DFT results

| Compound | Space group | Method | Result |
|---|---|---|---|
| aluminium niobate | I41md | r²SCAN | distance between the nearest aluminum and oxygen atoms 1.87 Å; distance between the nearest niobium and oxygen atoms 1.92 Å |
| NpK2Cs3F9 | P-3m1 | r2SCAN+U | distance between the nearest neptunium and fluorine atoms 2.17 Å; distance between the nearest potassium and fluorine atoms 2.52 Å; distance between the nearest cesium and fluorine atoms 2.87 Å |
| C13H13N3OS | P21 | r2SCAN+rVV10 | distance between the nearest carbon and sulfur atoms 1.69 Å |
| Y2TbRb3Te6 | C2/m | r2SCAN+rVV10 | distance between the nearest yttrium and tellurium atoms 3.10 Å; distance between the nearest terbium and tellurium atoms 3.11 Å; distance between the nearest rubidium and tellurium atoms 3.61 Å |
| Ca2Ag3AlSn4 | P-4m2 | r²SCAN | distance between the nearest silver and tin atoms 2.66 Å; distance between the nearest aluminum and tin atoms 2.79 Å; distance between the nearest calcium and silver atoms 3.39 Å |
| CuBa2TeO6 | I4/mmm | r2SCAN+U | distance between the nearest tellurium and oxygen atoms 1.91 Å; distance between the nearest copper and oxygen atoms 2.00 Å; distance between the nearest barium and oxygen atoms 2.81 Å |
| Ti6InSi | P-6m2 | r²SCAN | shortest Ti–Ti distance 2.78 Å; distance between the nearest titanium and silicon atoms 2.83 Å; distance between the nearest titanium and indium atoms 2.86 Å |
| Cu2Er2O5 | Pna21 | r²SCAN | distance between the nearest copper and oxygen atoms 1.92 Å; distance between the nearest erbium and oxygen atoms 2.19 Å |
| HgIrCl6 | C2 | r2SCAN+rVV10 | distance between the nearest iridium and chlorine atoms 2.31 Å; distance between the nearest mercury and chlorine atoms 2.65 Å |
| Al4Si2O9HF3 | Pc | r²SCAN | distance between the nearest hydrogen and oxygen atoms 0.96 Å; distance between the nearest silicon and oxygen atoms 1.63 Å; distance between the nearest aluminum and fluorine atoms 1.79 Å; distance between the nearest aluminum and oxygen atoms 1.81 Å |
| RuTlCsBr6 | P312 | r2SCAN+rVV10 | distance between the nearest ruthenium and bromine atoms 2.50 Å; distance between the nearest thallium and bromine atoms 2.86 Å; distance between the nearest cesium and bromine atoms 3.55 Å |
| Rh6LaSb4 | P-6m2 | r²SCAN | distance between the nearest rhodium and antimony atoms 2.59 Å; distance between the nearest lanthanum and antimony atoms 3.25 Å |
| Li2MnH5 | Pmn21 | r²SCAN | distance between the nearest manganese and hydrogen atoms 1.58 Å; distance between the nearest lithium and hydrogen atoms 1.96 Å |
| Pd6VZr | P4/mmm | r²SCAN | shortest Pd–Pd distance 2.76 Å; distance between the nearest vanadium and palladium atoms 2.76 Å; distance between the nearest zirconium and palladium atoms 2.79 Å |
| Ca2LaCu4Si4 | Immm | r²SCAN | distance between the nearest copper and silicon atoms 2.32 Å; distance between the nearest calcium and copper atoms 3.10 Å; distance between the nearest lanthanum and copper atoms 3.14 Å |
| BiIn7 | I4/mmm | r²SCAN | distance between the nearest indium and bismuth atoms 3.21 Å; shortest In–In distance 3.21 Å |
| ZrGa2Ba3O8 | P-3m1 | r²SCAN | distance between the nearest gallium and oxygen atoms 1.77 Å; distance between the nearest zirconium and oxygen atoms 2.09 Å; distance between the nearest barium and oxygen atoms 2.40 Å |
| Ti4C3N | Pm-3m | r²SCAN | distance between the nearest titanium and carbon atoms 2.15 Å; distance between the nearest titanium and nitrogen atoms 2.15 Å |
| Cu2MnO5 | C2/m | r2SCAN+U | distance between the nearest manganese and oxygen atoms 1.60 Å; distance between the nearest copper and oxygen atoms 1.90 Å |
| Al2PdCo | P4/mmm | r²SCAN | distance between the nearest cobalt and aluminum atoms 2.48 Å; distance between the nearest palladium and aluminum atoms 2.64 Å |
| Rb2YbCuCl6 | Fm-3m | r2SCAN+rVV10 | distance between the nearest copper and chlorine atoms 2.47 Å; distance between the nearest ytterbium and chlorine atoms 2.61 Å; distance between the nearest rubidium and chlorine atoms 3.59 Å |
| HgCeRbSe3 | Cmcm | r2SCAN+rVV10 | distance between the nearest mercury and selenium atoms 2.61 Å; distance between the nearest cerium and selenium atoms 3.00 Å; distance between the nearest rubidium and selenium atoms 3.44 Å |
| BaCu4SnP2 | P4/mmm | r²SCAN | distance between the nearest copper and phosphorus atoms 2.27 Å; distance between the nearest copper and tin atoms 2.67 Å; distance between the nearest barium and phosphorus atoms 3.41 Å |
| Ta4RuCo2Se12 | C2/m | r2SCAN+rVV10 | distance between the nearest cobalt and selenium atoms 2.36 Å; distance between the nearest ruthenium and selenium atoms 2.44 Å; distance between the nearest tantalum and selenium atoms 2.52 Å |